DFT results

Al_5 on the (101) surface of α-cristobalite SiO<sub>2</sub> bearing 4.9 F atoms per nm², most stable structure located, not reacted with the substrate | r²SCAN+rVV10 (remark: this method missed its lab check; rests on an intact structure that is metastable against reacting with the surface; the flat form isn't level) | binding energy per atom relative to isolated adatoms (positive = bound): 1.69 eV | energy to remove one atom from the cluster as an isolated adatom: 2.55 eV | energy per atom relative to the bulk metal: 1.81 eV | per-atom atomization energy of the supported cluster, to free atoms and the bare surface: 1.93 eV | binding energy relative to separate adsorbed clusters of 3 and 2 atoms (positive if bound): 3.19 eV
amorphous In-Ga-Zn oxide (In:Ga:Zn = 3:1:1), O vacancy (charge +1; the missing O was bonded to 4 In; nearest metals In at 2.1 Å, In at 2.2 Å, In at 2.6 Å, In at 2.6 Å and In at 3.7 Å) | LAK on r²SCAN geometries (remark: not checked against measurements; a learned potential made the glass; it may ionize in a larger cell; this form is never the stable one in HSE06) | square root of the second central moment of the full EPR spectrum due to In, Ga and H hyperfine interactions: 250.3 mT | rms width of the whole ESR spectrum from In, Ga and H hyperfine coupling with the dominant nucleus omitted: 84.0 mT | effective fraction of the ~170-atom cell over which the spin is delocalised (participation ratio): 0.074